First-principles data

Pd2SrY (P4/mmm, no. 123) was studied in r²SCAN, where its colour CIELAB (L*) equals 80, its colour CIELAB (a*) equals -2, its colour CIELAB (b*) equals 15 and its colour CIELAB (C*) equals 15.
CaO12Pt2Sr7 (R32, no. 155) was studied in r²SCAN, where its mean Bader charge (Sr) equals 1.58 e, its mean Bader charge (Ca) equals 1.52 e, its mean Bader charge (Pt) equals 1.40 e and its mean Bader charge (O) equals -1.28 e.
CaScSi2 (Amm2, no. 38) was studied in r²SCAN, where its resistivity times mean free path along worst axis equals 80.6 ×10⁻¹⁶ Ω m².
Cl6KPuSr (P-31c, no. 163) was studied in r2SCAN+U, where its calculated least direct gap equals 2.04 eV and its calculated band gap with spin-orbit coupling equals 1.90 eV.